Computed values

α-Al2O3, Bi-for-Al substitution, charge +1, spin 1/2, about C3 symmetry, nucleus: O with 4 Al at 1.83 to 2.00 Å, 4.2 Å from the atom with the most spin, mean of 3 alike / r2SCAN on HSE06 geometries (remark: in a test radical the isotropic part was over 25% off the all-electron value) / ¹⁷O hyperfine coupling (Axx + Ayy + Azz)/3: -6.46 MHz / electron–nuclear dipolar coupling constant T for ¹⁷O (A∥ = A_iso + 2T): -2.29 MHz
monoclinic HfO2 (space group P21/c), Te on O's site, charge +1, spin 1/2, on the O site with 3 Hf at a mean 2.08 Å, about C1 symmetry, nucleus: O with 3 Hf at 2.05 to 2.16 Å, 3.18 Å from the atom with the most spin / HSE06 (remark: this charge is never the stable one) / ¹⁷O hyperfine coupling (Axx + Ayy + Azz)/3: -9.16 MHz / electron–nuclear dipolar coupling constant T for ¹⁷O (A∥ = A_iso + 2T): -3.41 MHz / ¹⁷O CQ: -0.96 MHz / quadrupole asymmetry parameter: 0.46 / Voronoi spin population of the atom: 0.033 electrons / site-projected net spin of s character (PAW sphere): 0.001 electrons
monoclinic ZrO2 (space group P21/c), Hf on Zr's site next to Y on Zr's site, charge +1, spin 1, about C1 symmetry, nucleus: O with 2 Zr at 2.01 to 2.14 Å and 1 Y at 2.17 Å, 2.83 Å from the atom with the most spin / HSE06 / ¹⁷O hyperfine coupling (Axx + Ayy + Azz)/3: -3.58 MHz / electron–nuclear dipolar coupling constant T for ¹⁷O (A∥ = A_iso + 2T): -2.88 MHz / ¹⁷O CQ: -0.77 MHz / quadrupole asymmetry parameter: 0.55 / Voronoi spin population of the atom: 0.036 electrons / site-projected net spin of s character (PAW sphere): 0.001 electrons